At the PET-MAD-S 1.6 (machine-learned potential) level, HfTi2N3 (space group P-3m1) shows a mean atomic volume of 10.3 Å^3/atom.
At the PET-OMAD-S (machine-learned potential) level, Ni4SiGe3 (space group Pm) (-1.6% biaxial strain in the (100) plane) shows a mean atomic volume of 12.6 Å^3/atom.
At the DFT (LDA) level, Ga3As2Sb (space group I-4m2) shows a mean atomic volume of 24.0 Å^3/atom.
According to DFT-PBEsol, CuZr (space group Cm) has a mean atomic volume of 16.9 Å^3/atom.
According to DFT-PBE, Zr10Al3Sb3 (space group P-62m) has a mean atomic volume of 21.8 Å^3/atom.
At the DFT-PBEsol level, Ag2PdSn (space group Pm) (-1% biaxial strain in the (100) plane) shows a mean atomic volume of 17.3 Å^3/atom.
According to DFT-PBE, SiPb (space group P63/mmc) has a mean atomic volume of 25.6 Å^3/atom.
At the RPBE level, TiCo (space group Pm-3m) (at 12 GPa) shows a mean atomic volume of 12.8 Å^3/atom.